Computed values

Calculations on Mn<sub>Ge</sub><sup>0</sup> in Ba<sub>3</sub>MnGe<sub>2</sub>O<sub>8</sub> in No. 164 (supercell of 28 atoms) with LDA+U yield a total spin magnetic moment of the cell of 13 μ_B and a largest local spin magnetic moment μ<sub>spin</sub> of 4.521 μ_B.
Calculations on Ta<sub>Ge</sub> in GeBi<sub>2</sub>Te<sub>4</sub> in No. 166 (1 of 4 replaced) with DFT-LDA (remark: doubtful: the moment doesn't fit the electron count, so bands are partly filled on this k-mesh) yield a total spin magnetic moment of the cell of 2.571 μ_B and a largest local spin magnetic moment μ<sub>spin</sub> of 1.143 μ_B.
Calculations on Sr<sub>Y</sub> in hexagonal YH<sub>3</sub>O<sub>3</sub> (1 of 4 replaced) with r²SCAN yield a total spin magnetic moment of the cell of 0.916 μ_B and a largest local spin magnetic moment μ<sub>spin</sub> of 0.086 μ_B.
With HSE, we obtain for Au<sub>Mn</sub> in MnFe<sub>3</sub>Se<sub>4</sub> in No. 111 (1 of 4 replaced) a total spin magnetic moment of the cell of 2 μ_B and a largest local spin magnetic moment μ<sub>spin</sub> of 3.864 μ_B.
Calculations on C substituting for N in LiCa2NSe in P4/mmm (1 in 8) with r²SCAN yield a total spin magnetic moment of the cell of 1 μ_B and a largest local spin magnetic moment μ<sub>spin</sub> of 0.525 μ_B.
With GGA-PBEsol, we obtain for V<sub>Al</sub><sup>0</sup> (site 1 of 2) in HgAl<sub>2</sub>SeTe<sub>3</sub> in No. 1 (supercell of 35 atoms) a total spin magnetic moment of the cell of 0.998 μ_B and a largest local spin magnetic moment μ<sub>spin</sub> of 0.278 μ_B.
Calculations on O substituting for Cl (next to 2 Mn) in Fr2MnCl4 in I4/mmm (1 in 16) with r²SCAN yield a total spin magnetic moment of the cell of 1 μ_B and a largest local spin magnetic moment μ<sub>spin</sub> of 4.475 μ_B.
With r²SCAN, we obtain for Sb<sub>Se</sub> (14-fold site) in La<sub>4</sub>N<sub>2</sub>Se<sub>3</sub> in No. 15 (1 of 12 replaced) a total spin magnetic moment of the cell of 1 μ_B and a largest local spin magnetic moment μ<sub>spin</sub> of 0.456 μ_B.
Calculations on Ag<sub>Sr</sub> in SrAl<sub>4</sub>O<sub>7</sub> in No. 15 (1 of 4 replaced) with TM yield a total spin magnetic moment of the cell of 1 μ_B and a largest local spin magnetic moment μ<sub>spin</sub> of 0.439 μ_B.
With r2SCAN+D3(BJ), we obtain for K<sub>Sr</sub> in cubic perovskite CsSrF<sub>3</sub> (1 of 8 replaced) a total spin magnetic moment of the cell of 0.977 μ_B and a largest local spin magnetic moment μ<sub>spin</sub> of 0.158 μ_B.
Calculations on Co<sub>Ni</sub> in NiCu<sub>3</sub> in No. 139 (1 of 8 replaced) with r²SCAN (remark: doubtful) yield a total spin magnetic moment of the cell of 1.77 μ_B.
With r²SCAN, we obtain for Mo<sub>Cu</sub> in delafossite LaCuO<sub>2</sub> (1 of 8 replaced) a total spin magnetic moment of the cell of 5 μ_B.
With DFT-LDA, we obtain for C<sub>N</sub> (site 2 of 3) in Al<sub>2</sub>B<sub>4</sub>N<sub>5</sub>P in No. 1 (1 of 15 replaced) a total spin magnetic moment of the cell of 0.938 μ_B and a largest local spin magnetic moment μ<sub>spin</sub> of 0.142 μ_B.
With r²SCAN, we obtain for Pb<sub>Tl</sub><sup>0</sup> in Tl<sub>2</sub>PbHfSe<sub>4</sub> in No. 15 (supercell of 32 atoms) (remark: doubtful: the moment doesn't fit the electron count, so bands are partly filled on this k-mesh) a total spin magnetic moment of the cell of 0.889 μ_B and a largest local spin magnetic moment μ<sub>spin</sub> of 0.215 μ_B.
With GGA-PBEsol, we obtain for Fe<sub>Pt</sub> (12-fold site) in TiPt<sub>2</sub>CuAl<sub>2</sub> in No. 10 (1 of 12 replaced) (remark: doubtful) a total spin magnetic moment of the cell of 2.562 μ_B.
Calculations on a neutral Li vacancy (9-fold site) in Li14P2N6O3 in P-3 (25-atom cell) with PBEsol+D3(BJ) yield a total spin magnetic moment of the cell of 1 μ_B and a largest local spin magnetic moment μ<sub>spin</sub> of 0.074 μ_B.